{"compound": "cubic ordered In0.25Al0.75As", "space_group": "P-43m, No. 215", "system": "Cl_As center, chemically ordered alloy", "method": "r²SCAN", "Bader charge on Cl for defect charge state q = +2 [e]": -0.87, "Bader charge on Cl for defect charge state q = 0 [e]": -0.94}
{"compound": "zinc-blende ZnS", "space_group": "F-43m, No. 216", "system": "Cl_i center", "method": "r²SCAN", "Bader charge on Cl for defect charge state q = +1 [e]": -0.35, "Bader charge on Cl for defect charge state q = -1 [e]": -0.67}